Calculated properties

Formula  Case  Functional  net Bader charge on Al in the ground state [e]  Change in Al Bader charge relative to the perfect crystal [e]
corundum (Al2O3)  substitutional C impurity at the O site, charge +2, atom: Al with 5 O at 1.78 to 2.01 Å and 1 C at 2.06 Å, 2.0 Å from the defect  r2SCAN meta-GGA  2.48  -0.03